NbN (P$\bar{6}$m2), gallium diffusing by the vacancy mechanism, N-site species + V_N pair, chemical-potential range cut off by elemental precipitation or spontaneous vacancies, stability against other compounds not imposed; r2SCAN meta-GGA (remark: this method missed its lab check; diffusion in real samples may be far faster); activation energy of diffusion with equilibrium vacancies, Nb-rich 4.92 eV; activation energy of diffusion with equilibrium vacancies, N-rich 7.58 eV
WC (P$\bar{6}$m2), indium diffusing by the vacancy mechanism, W-site species + V_W pair, chemical-potential range cut off by elemental precipitation or spontaneous vacancies, stability against other compounds not imposed; r2SCAN meta-GGA (remark: this method missed its lab check; diffusion in real samples may be far faster); activation energy of diffusion with equilibrium vacancies, W-rich 9.79 eV; activation energy of diffusion with equilibrium vacancies, C-rich 9.32 eV